Simulation summary

a-GaZnO (Ga:Zn = 2:1), O atom (neighbours Ga at 1.82 Å (which has 4 O), Ga at 1.85 Å (4 O), Zn at 2.07 Å (5 O); 2.41 Å from the defect) at an O vacancy with one H 2.2 Å away (charge -1; as H on metal; the missing O was bonded to 2 Ga and 1 Zn; the metals nearest to the vacant site are Ga at 1.2 Å, Zn at 1.9 Å, Ga at 2.4 Å, Ga at 2.7 Å and Zn at 3.1 Å)
functional: LAK ΔSCF on r2SCAN geometries
remark: not checked against measurements; a learned potential made the glass; metals trap two of the electrons; without the cell's charged background, about 0.2 eV higher per unit of positive charge
core-level O 1s binding-energy shift (relative to its element's mean in the defect-free film): -0.44 eV

pristine Co(0001), O atom (bonded to 3 Co of the surface) of the adsorbed product of the step OMe* → O* + CH3* (earlier: OMe is adsorbed alone), adsorbed at an areal density of 1.19/nm²
functional: RPBE ΔSCF on r2SCAN+rVV10 geometries
remark: not checked against measurements; the product may have lower forms
core-level O 1s binding-energy shift (relative to O bonded to H and C in gaseous MeOH, after adding the adsorbate-free surface's work function): -4.89 eV

rhombohedral AlLaO3, magnesium-hydrogen pair (Mg_Al–H_i), charge -2, atom: O with 1 Al at 1.83 Å, 1 Mg at 2.06 Å and 4 La at 2.30 to 3.13 Å, 2.0 Å from the defect
functional: PBEsol ΔSCF on r2SCAN geometries
remark: such values missed their lab check
core-level O 1s binding-energy shift (relative to the perfect crystal): -0.95 eV

amorphous HfO2 on an amorphous Al2O3 substrate, O atom (bonded to 3 Hf at 2.03 to 2.12 Å; 2.8 Å from the defect's centre; 5.8 Å into the amorphous HfO2 from the other interface) at interstitial H (charge -1; 4.2 Å into the amorphous HfO2 from the interface) in a stack
functional: HSE06 ΔSCF
remark: atoms' shifts narrowly missed their lab check; one small model of the interface; includes a wider rearrangement of the stack
core-level O 1s binding-energy shift (relative to the same atom without the defect): -0.12 eV